We ran r2SCAN-D4/SMD//B3LYP-D4 with no outer waters on the aqueous conversion of [Cu(C5HF6O2)(H2O)2] (distorted tetrahedral, singlet, ligand bound by 2 carbonyl O) to [Cu(C5HF6O2)(H2O)] (T-shaped, singlet, ligand bound by 2 carbonyl O) (balanced by liquid water; ligand, in any protonation state: hexafluoroacetylacetonate) (remark: not checked against measurements) and found that its standard ΔG at 25 °C is -3.0 kJ/mol.